First-principles data

| compound | system | functional | remark | result |
|---|---|---|---|---|
| a-In–Ga–Zn–O with cation ratio In:Ga:Zn = 3:1:1 | In atom (bonded to 5 O; 3.64 Å from the defect) at an O vacancy with one H 3.6 Å away (charge -1; as H on metal; the missing O was bonded to 2 In and 1 Zn; the metals nearest to the vacant site are In at 1.6 Å, In at 2.1 Å, In at 2.2 Å, Zn at 2.6 Å and Zn at 3.1 Å) | r²SCAN | not checked against measurements; a learned potential made the glass; it may ionize in a larger cell; metals trap two of the electrons, and in HSE06 such forms are almost never as stable as charge +1; without the cell's charged background, about 0.2 eV higher per unit of positive charge; with the core hole its sign may differ | initial-state contribution to the In 1s binding energy shift from the average over In atoms in the defect-free film -0.20 eV; In 1s binding energy shift in the initial-state approximation, relative to the same atom without the defect -0.02 eV |
| the aqueous cleavage of the Zn-O bond of Zn(OH)(H2O)2-OZn(OH)(H2O)2 (a cluster model of an oxide of In, Ga, Zn or Sn, such as IGZO or ITO) by HF with H3O⁺ | 3 further explicit waters, etchant at 1 mol/L, its parts already together, a path on which the metal first binds the new group | LC-ωPBE-D3(BJ)/SMD//B3LYP-D4 | this method missed its lab check; the change with temperature is unreliable; the metal has fewer neighbors than in many solids, so may react far more easily than its film; the metal may hold too few waters; ωB97M-V's barriers on metals are below measured ones; forms with a further bridge, which can be much lower, were left out | log10 of the pseudo-first-order Eyring rate constant per bond in s⁻¹ at 80 °C and 1 mol/L preassociated etchant 7.4 |